Simulation summary

| crystal | symmetry | system | functional | remark | result | observed |
|---|---|---|---|---|---|---|
| Ge9Si7 | Pmm2, #25 | - | HSE06 | - | calculated widest gap near the Fermi level 0.943 eV; calculated gap between filled and empty levels 0.943 eV | - |
| ZrTi2N2O3 | C2/m | C substituting for N (next to 4 Ti), 1 in 12 | r²SCAN | doubtful | calculated widest gap near the Fermi level 1.126 eV | - |
| Ca2Ga2O5 | Ima2 | Ge substituting for O (4-fold site), 1 in 20 | r2SCAN+rVV10 | - | calculated widest gap near the Fermi level 1.153 eV; calculated gap between filled and empty levels 1.153 eV | - |
| indium antimonide | P3m1, #156 | substitutional Sn on the Sb site (SnSb), 1 of 18 replaced | HSE06 | - | calculated widest gap near the Fermi level 0.211 eV; calculated gap between filled and empty levels 0.000 eV | undoped InSb (zincblende, F-43m): band gap 0.17 eV (300 K) |
| rubidium scandium silver fluoride (Rb2ScAgF6) | Fm-3m, #225 | - | WC | - | calculated widest gap near the Fermi level 3.161 eV; calculated gap between filled and empty levels 3.161 eV | - |
| CdZn4Te5 | Cm | Li substituting for Cd, 1 in 5 | HSE06 | doubtful: the k-mesh, or the interpolation on it, may be too coarse | calculated widest gap near the Fermi level 2.048 eV | - |
| indium gallium phosphide (InGa6P7) | Imm2, #44 | neutral P vacancy defect (VP) (site 4 of 4), supercell of 28 atoms | HSE06 | - | calculated widest gap near the Fermi level 1.370 eV; calculated gap between filled and empty levels 0.000 eV | - |
| AlAsGaSb | P1, #1 | neutral As antisite on the Al site (AsAl) (site 1 of 3), supercell of 36 atoms | MN12-SX | doubtful: the step to a band edge, which was taken from another method's bands, may not hold here | calculated widest gap near the Fermi level 0.685 eV; calculated gap between filled and empty levels 0.685 eV | - |
| rubidium rhodizonate | C2/m, #12 | neutral He interstitial defect (He_i), supercell of 28 atoms | LAK | - | calculated widest gap near the Fermi level 2.697 eV; calculated gap between filled and empty levels 1.061 eV | - |
| barium titanium fluoride (BaTiF5) | C2/c, #15 | neutral F vacancy defect (VF) (site 1 of 3), supercell of 42 atoms | B1WC | - | calculated widest gap near the Fermi level 4.770 eV; calculated gap between filled and empty levels 1.904 eV; net spin moment of the cell 7 μB; largest spin moment on one atom 1.082 μB | - |
| Sr2PrSbO6 | P21/c | neutral Pr vacancy, 40-atom cell | HISS | doubtful | calculated widest gap near the Fermi level 3.777 eV | - |
| InSiTe3 | P-31m, #162 | substitutional Tl on the Si site (TlSi), 25% Tl doping | HSE06+D3(BJ) | doubtful: the run may have ended in a false, metastable or unconverged electronic or spin state | calculated widest gap near the Fermi level 0.585 eV | - |
| indium cadmium gallium fluoride (InCdGaF6) | P312, #149 | - | PBEsol | - | calculated widest gap near the Fermi level 2.456 eV; calculated gap between filled and empty levels 2.456 eV | - |
| La2Te3MoO12 | Pnma | Bi substituting for Te (6-fold site), 1 in 12 | HISS | doubtful: the cell isn't fully relaxed | calculated widest gap near the Fermi level 3.202 eV; calculated gap between filled and empty levels 1.950 eV; net spin moment of the cell 1 μB; largest spin moment on one atom 0.435 μB | - |
| calcium pyrotantalate | C2/m, #12 | - | r²SCAN | - | calculated widest gap near the Fermi level 5.144 eV; calculated gap between filled and empty levels 5.144 eV | - |
| Al6As5Sb | R3, #146 | - | HSE06 | - | calculated widest gap near the Fermi level 2.113 eV; calculated gap between filled and empty levels 2.113 eV | - |
| InGeO3 | P-31m | Al substituting for Ge, 1 in 6 | N12-SX | doubtful | calculated widest gap near the Fermi level 1.348 eV | - |
| KH2N | P21212 | - | M06 | - | calculated widest gap near the Fermi level 4.319 eV; calculated gap between filled and empty levels 4.319 eV | - |
| Mg3CdZn2O6 | Pmm2 | Hg substituting for Zn (site 1 of 2), 1 in 8 | HSE06 | - | calculated widest gap near the Fermi level 2.388 eV; calculated gap between filled and empty levels 2.388 eV | - |
| Cd2SSe | R3m, #160 | neutral Cd vacancy defect (VCd) (site 2 of 8), supercell of 48 atoms | r2SCAN+D3(BJ)-ATM | doubtful | calculated widest gap near the Fermi level 0.950 eV | - |
| indium aluminum phosphide (InAl2P3) | P3m1, #156 | - | HSE06 | - | calculated widest gap near the Fermi level 1.952 eV; calculated gap between filled and empty levels 1.952 eV | - |
| ZnN6 | C2 | - | HISS | - | calculated widest gap near the Fermi level 5.960 eV; calculated gap between filled and empty levels 5.960 eV; shear modulus (Hill average) 7.87 GPa; Young's modulus (Hill average) 20.22 GPa; Poisson's ratio (Hill average) 0.285 | - |
| ilmenite nickel titanate | - | substitutional Bi on the Ti site (BiTi), 25% Bi doping | PBEsol+U | not the ground state | calculated widest gap near the Fermi level 2.131 eV; calculated gap between filled and empty levels 0.000 eV | - |
| Br6IK | C2/m, #12 | neutral Br antisite on the I site (BrI), supercell of 40 atoms | r²SCAN | - | calculated widest gap near the Fermi level 1.469 eV; calculated gap between filled and empty levels 1.469 eV | - |